Computed values

With DFT-HSE06, we obtain for the (110) surface of Al2AsBi (I-42d) (8.5 Å film) a calculated smallest direct gap of 1.705 eV.
With DFT-r2SCAN, we obtain for a Pt_Ni center (site 1 of 3) in Mg3Ni5O8 (R-3m) (substitution level 1/10) (remark: not the ground state) a substitution energy of 3.61 eV.
Calculations on CsPdRbSe2 (Imm2) with DFT-PBEsol yield a calculated band gap of 0.81 eV.
With r2SCAN+rVV10, we obtain for a Te_Bi center (site 2 of 2) in BiO3Sr (C2/c) (substitution level 1/8) a substitution energy of -0.85 eV.
With DFT-PBEsol, we obtain for Mg2Pd4Sn3 (C2/m) a volume of 18.1 Å³ per atom.
With MACE-MPA-0 (machine-learned potential), we obtain for a V_P× center (next to 6 Ir and 3 Mg) in IrMgP (P31m) (27-atom host supercell, chemical potentials taken from the elemental phases) a defect formation energy of 0.25 eV.
With SCAN+rVV10, we obtain for Ta substituting for Bi (site 1 of 3) in nevskite (BiSe) (P-3m1) (1 in 18) (remark: doubtful: the moment doesn't fit the electron count, so bands are partly filled on this k-mesh) a net spin moment of the cell of 1.805 μB and a largest spin moment on one atom of 0.922 μB.
Calculations on a S_Se center (next to 1 Se) in lanthanum diselenide (P21/c) (substitution level 1/16) with DFT-HSE06 (remark: doubtful: it includes the strain energy of another functional's geometry) yield a substitution energy of 0.03 eV.